DFT results

Formula; Case; Theory; Harmonic vibrational frequency of mode 1 of 6 (ascending order) [1/cm]; Harmonic vibrational frequency of mode 2 of 6 (ascending order) [1/cm]; Harmonic vibrational frequency of mode 3 of 6 (ascending order) [1/cm]; Harmonic vibrational frequency of mode 4 of 6 (ascending order) [1/cm]; Harmonic vibrational frequency of mode 5 of 6 (ascending order) [1/cm]; Harmonic vibrational frequency of mode 6 of 6 (ascending order) [1/cm]
gaseous Sc(NH2)⁺; doublet, cation of: amidoscandium; ωB97X-D3(BJ); 435; 604; 684; 1543; 3524; 3606